Mn2ZnGa (I4/mmm) was studied in PBEsol+DMFT, where its calculated E<sub>gap</sub> equals 0.00 eV. Mg2Ir2Ga3 (C2/m) was studied in vdW-DF-C09, where its DOS within ~0.2 eV of E<sub>F</sub> equals 0.372 states/eV per atom. Within DFT-r2SCAN, ZrTiIr (No. 74) (ε<sub>biax</sub> = +0.5% in the (001) plane) is found to have an atomic volume of 17.6 Å³ per atom. Within MACE-MPA-0 (machine-learned potential), Zr<sub>2</sub>ZnAl (No. 47) is found to have a bulk modulus of 101 GPa. Within DFT-r2SCAN, Rb<sub>2</sub>SnH<sub>5</sub>F (No. 107) is found to have a bulk modulus of 16 GPa. Within DFT-PBEsol, Au<sub>2</sub>Ge<sub>3</sub> (No. 194) is found to have a bulk modulus of 101 GPa. Pd<sub>5</sub>PbSb (No. 123) was studied in DFT-r2SCAN, where its atomic volume equals 17.9 Å³ per atom. Within DFT-PBEsol, MgZn<sub>4</sub>Se<sub>4</sub>Te (No. 44) (ε<sub>biax</sub> = -3.6% in the (001) plane) is found to have an elastic strain energy of 14.99 meV atom⁻¹ and a mean in-plane stress (negative in compression) of -2.791 GPa. MnCo<sub>3</sub>Pt<sub>2</sub>Ni<sub>2</sub> (No. 115) (P = 16 GPa) was studied in DFT (LDA), where its calculated E<sub>gap</sub> equals 0.00 eV. Within r2SCAN0, CH<sub>7</sub>Ga<sub>3</sub>O (No. 2) (ε<sub>biax</sub> = -2.4% in the (010) plane) is found to have a calculated minimum direct band gap of 4.692 eV. Sc<sub>2</sub>O (No. 186) was studied in DFT-r2SCAN, where its calculated E<sub>gap</sub> equals 0.00 eV. NbReTe<sub>4</sub> (No. 59) was studied in rev-vdW-DF2, where its calculated E<sub>gap</sub> equals 0.58 eV.